Q: What does DFT-r2SCAN give for O₁₂Rb₂U₃Zr (R3̄m)?
A: The hole mass (in the ab plane) is 8.4 m_e and the hole mass (along c) is 1.1 m_e.